DFT results

one V atom on free-standing monolayer 1H-WSe2 with one Se vacancy in the upper face, where it lands from above, in a periodic sheet of 80 atoms
functional: HSE06+rVV10 on r2SCAN+rVV10 geometries
HOMO level, with the atom-side vacuum level as zero: -5.19 eV
LUMO energy relative to the vacuum level on the atom's side: -3.44 eV

bare ruthenium(0001), reaction benzotriazole → C6H4N3* + H* (by C-H scission), 1.01 nm² cell
functional: RPBE//r2SCAN+rVV10
remark: r2SCAN+rVV10 missed its lab check on barriers
energy barrier with respect to the adsorbed state: 0.61 eV
TS energy relative to separated reactants: 0.40 eV

SiH₂Cl₂ adsorbed on hydroxylated monoclinic ZrO₂(1̄11) with 4.5 × 10¹⁴ bridging OH per cm², coverage 0.75 per nm², intact
functional: rev-vdW-DF2//r2SCAN+rVV10
remark: not checked against measurements; at best metastable, as a reacted form is lower in r2SCAN+rVV10; a bond of the surface opens
E_ads (negative for stable adsorption): -1.50 eV

alpha-quartz SiO₂ (space group P3₂21), Mg(Si)–F(O) center, charge 0, spin 1/2, about C1 symmetry, nucleus: O with 2 Si at 1.60 to 1.62 Å, 2.56 Å from the atom with the most spin
functional: hybrid DFT (HSE06)
remark: HSE06, which gave the structure, may spread the hole too far
¹⁷O A-tensor eigenvalue of smallest magnitude: 0.12 MHz
intermediate-magnitude principal value of the ¹⁷O hyperfine tensor: -0.18 MHz
¹⁷O principal hyperfine coupling constant (largest in magnitude): -21.8 MHz
core-polarisation term of the isotropic ¹⁷O HFCC: 5.71 MHz

amorphous form of InGaZnO₄, O atom (bonded to 1 In and 3 Zn; 3.11 Å from the defect) at interstitial H (charge -1; as a hydroxyl; nearest metals Zn at 2.5 Å, Ga at 2.6 Å, Ga at 2.6 Å, Zn at 2.7 Å and In at 3.0 Å)
functional: DFT (r2SCAN)
remark: not checked against measurements; a learned potential made the glass; it may ionize in a larger cell; metals trap two of the electrons, and in HSE06 such forms are almost never as stable as charge +1; includes a lasting rearrangement of the glass; without the cell's charged background, about 0.2 eV higher per unit of positive charge; with the core hole its sign may differ
O 1s XPS binding energy shift (initial-state approximation) referenced to the mean of all O sites in the defect-free film: -0.26 eV
defect-induced initial-state shift in the O 1s binding energy of the same atom: -0.34 eV

amorphous Ga-Zn oxide (Ga:Zn = 1:2), O atom (bonded to 1 Ga and 3 Zn; 3.90 Å from the defect) at interstitial H (charge +1; as a hydroxyl; nearest metals Ga at 2.4 Å, Zn at 2.5 Å, Zn at 2.5 Å, Zn at 2.6 Å and Zn at 2.8 Å)
functional: DFT (r2SCAN)
remark: not checked against measurements; a learned potential made the glass; includes a lasting rearrangement of the glass; without the cell's charged background, about 0.2 eV higher per unit of positive charge; with the core hole its sign may differ
O 1s XPS binding energy shift (initial-state approximation) referenced to the mean of all O sites in the defect-free film: -0.35 eV
defect-induced initial-state shift in the O 1s binding energy of the same atom: 0.09 eV

clean (110) surface of tungsten, N atom (in C8H22MoN4; bonded to 2 C and Mo) of reacted Mo(NMe2)4 (split into C8H22MoN4 (on W) and 2 × H (on W)), coverage 0.88 per nm²
functional: r2SCAN+rVV10
remark: other products may be lower
d_N-C: 1.44 angstrom
d_N-Mo: 2.04 angstrom
perpendicular height above the outermost heavy atom of the adsorbate-free substrate: 4.2 angstrom

Si, Vac(Si)–As(Si) center, net spin 0 μB at charge +1 and 1 μB at charge 0
functional: DFT (r2SCAN)
remark: the carrier changes its orbital on the way; such barriers missed their lab check, and real ones can be far lower
electron capture barrier from Marcus theory (initial charge state +1): 0.68 eV
hole capture barrier E_b (classical, CCD, initial charge state q = 0): 0.01 eV
E_b (Marcus), hole capture, q = 0: 0.01 eV

HfF₄ in amorphous form, reaction Hf(PMe3)2* + 4 F* → Hf vacancy + HfF4(PMe3)2(g) at a top Hf atom (originally bonded to 6 F), 1.39 nm² cell
functional: HSE06-D3(BJ)//r2SCAN+rVV10
remark: not checked against measurements; a state may be metastable; one site of one small amorphous model
energy cost of releasing the etch product from the surface into the gas phase: 3.17 eV

a single Ru adatom on Mo(110) with Ir in a quarter of its top layer
functional: DFT (PBEsol)
remark: not checked against measurements; the added element's arrangement is assumed
hopping diffusion barrier E_hop along the lowest-barrier direction: 0.880 eV

W(CO)₄* dissociation to W(CO)₃* + CO* on Si-terminated WSi₂(112) (tetragonal phase)
functional: optB88-vdW//rev-vdW-DF2
remark: the same calculation in rev-vdW-DF2 missed its lab check; no saddle, as the path falls straight to the products
energy of the highest point on the proposed path relative to the adsorbed reactant: 0.24 eV

a rearranged form of bare monoclinic HfO2(001), after adsorbing 0.9 HF per nm², 1.05 nm² cell
functional: r2SCAN+rVV10
highest occupied energy level in the top half of the slab with respect to vacuum: -8.05 eV
lowest unoccupied eigenvalue of the upper half of the slab, aligned to the vacuum level: -3.17 eV